Calculated properties

An O atom (bonded to O and 2 Zn of the surface) of adsorbed atomic O on hydroxylated wurtzite ZnO(0001) with a bridging OH density of 5.6 × 10¹⁴ cm⁻² (0.92 nm⁻² coverage) was studied in PBEsol ΔSCF on r2SCAN+rVV10 geometries (remark: the slab has an unscreened polarization field; the slab's own field lowers the top's lines by roughly 0.2 eV against the substrate's; a bond of the surface opens; less sure, as electrons probably drifted into a level that the hole pulls down), where its core-level O 1s binding energy (from the vacuum level of the adsorbate-free surface, calibrated to one measured line) equals 534.87 eV and its core-level O 1s binding-energy shift (relative to the substrate's own line) equals 1.34 eV.
Within r2SCAN ΔSCF on r2SCAN+rVV10 geometries, a surface O atom (bonded to H and 2 Hf; accepting an H bond from O, donating an H bond to Cl; 0.3 Å below the adsorbate-free surface's top heavy atom) beside reacted HCl (split into Cl (on Hf) and H (on O)) on HfO<sub>2</sub>(001) (monoclinic, aminated, 3.8 bridging NH<sub>2</sub> + 3.8 bridging OH per nm²) (0.95 nm⁻² coverage) (remark: its lab check passed, but had no case like this; the surface is metastable, as it has a lower form; other products may be lower) is found to have a core-level O 1s binding energy (from the vacuum level of the adsorbate-free surface, calibrated to one measured line) of 536.48 eV, a core-level O 1s binding-energy shift (relative to the substrate's own line) of 1.77 eV, an initial-state part of the O 1s shift (relative to the substrate's own line) of 0.87 eV and a final-state (screening) part of the O 1s shift (relative to the substrate's own line) of 0.90 eV.
A surface O atom (bonded to H and Si, and to La of the adsorbate; donating an H bond to O; 0.1 Å above the adsorbate-free surface's top heavy atom) beside intact adsorbed La(iPrCp)3 on α-cristobalite SiO2(101) with 4.9 single silanols per nm² (coverage 0.61 per nm²) was studied in r2SCAN ΔSCF on r2SCAN+rVV10 geometries (remark: its lab check passed, but had no case like this), where its core-level O 1s binding energy (from the vacuum level of the adsorbate-free surface, calibrated to one measured line) equals 538.65 eV, its core-level O 1s binding-energy shift (relative to the substrate's own line) equals 0.68 eV, its initial-state part of the O 1s shift (relative to the substrate's own line) equals 0.70 eV and its final-state (screening) part of the O 1s shift (relative to the substrate's own line) equals -0.02 eV.
Within HSE06 ΔSCF on r2SCAN+rVV10 geometries, an O atom (in Cl2MoO2; bonded to Mo) of reacted MoO2Cl2 (turned into Cl2FMoO2 (with F from the slab, on F and Ti)) on fluorinated anatase TiO2(101), with 5.2 terminal F and 5.2 bridging F per nm² (coverage 0.86 per nm²) (remark: its lab check passed, but had no case like this; other products may be lower) is found to have a core-level O 1s binding energy (from the vacuum level of the adsorbate-free surface, calibrated to one measured line) of 538.83 eV and a core-level O 1s binding-energy shift (relative to the substrate's own line) of 1.30 eV.